DFT results

Compound  Space group  Functional  Result
SbF3  C2/m  r2SCAN+rVV10  nearest neighbours (Sb–F) 1.94 Å
Cs3La2DyTe6  C2/m  r2SCAN+rVV10  nearest neighbours (Dy–Te) 3.11 Å; nearest neighbours (La–Te) 3.24 Å; nearest neighbours (Cs–Te) 3.77 Å
CaCdUF8  I-4m2  r2SCAN+U  nearest neighbours (U–F) 2.29 Å; nearest neighbours (Cd–F) 2.34 Å; nearest neighbours (Ca–F) 2.36 Å
Yb2Cu3(TeO3)4Cl4  P-1  r2SCAN+U+rVV10  nearest neighbours (Te–O) 1.89 Å; nearest neighbours (Cu–O) 1.93 Å; nearest neighbours (Yb–O) 2.25 Å; nearest neighbours (Cu–Cl) 2.27 Å
BaAgAlSn2  I-4m2  DFT-r2SCAN  nearest neighbours (Ag–Sn) 2.82 Å; nearest neighbours (Al–Sn) 2.82 Å; nearest neighbours (Ba–Sn) 3.72 Å
La2FeGa6  Fm-3m  DFT-r2SCAN  nearest neighbours (Fe–Ga) 2.54 Å; nearest neighbours (La–Ga) 3.19 Å
TlUOsO6  Imma  DFT-r2SCAN  nearest neighbours (Os–O) 1.88 Å; nearest neighbours (U–O) 2.07 Å; nearest neighbours (Tl–O) 2.77 Å
D019 NbCo3  -  DFT-r2SCAN  nearest neighbours (Co–Co) 2.46 Å; nearest neighbours (Nb–Co) 2.57 Å